DFT results

ordered Hf₀.₂₅Zr₀.₂₅Ti₀.₅Si in Pm, monoclinic (+3% biaxial strain in the (010) plane, other dimensions held) was studied in PBEsol, where its DOS within ~0.2 eV of E_F equals 0.332 states/eV per atom, its strain energy per atom equals 29.23 meV/atom and its half-trace of the in-plane stress tensor (compression negative) equals 9.353 GPa. Within r2SCAN, Ti2AgCu in P4mm is found to have a DOS within ~0.2 eV of E_F of 0.549 states/eV per atom and an average Fermi velocity of 3.821 10⁵ m/s. TaHf in R3̄m, rhombohedral (on the lattice of TiTa) was studied in r2SCAN+rVV10, where its DOS within ~0.2 eV of E_F equals 1.113 states/eV per atom and its average Fermi velocity equals 6.030 10⁵ m/s. Within LDA, NiPdPt₂Fe₂ in Cm, monoclinic is found to have a DOS within ~0.2 eV of E_F of 0.925 states/eV per atom, a spin polarisation near the Fermi level of -48.17 % and a max. atomic spin moment m_s of 2.893 Bohr magnetons. Ni₆FeMn in P4/mmm, tetragonal was studied in WC, where its DOS within ~0.2 eV of E_F equals 0.761 states/eV per atom, its spin polarisation near the Fermi level equals -29.81 % and its max. atomic spin moment m_s equals 3.120 Bohr magnetons. NbW in Cmmm, orthorhombic was studied in r2SCAN, where its DOS within ~0.2 eV of E_F equals 0.632 states/eV per atom and its average Fermi velocity equals 7.319 10⁵ m/s. Within PW91, AlAg in P6̄m2, hexagonal (+1.6% biaxial strain in the (0001) plane, other dimensions held) is found to have a DOS within ~0.2 eV of E_F of 0.276 states/eV per atom, an average Fermi velocity of 10.15 10⁵ m/s, a strain energy per atom of 5.000 meV/atom and a half-trace of the in-plane stress tensor (compression negative) of 2.739 GPa. Within r2SCAN, MoTi in R3̄m, rhombohedral (at 6 GPa) is found to have a DOS within ~0.2 eV of E_F of 1.103 states/eV per atom and an average Fermi velocity of 4.426 10⁵ m/s.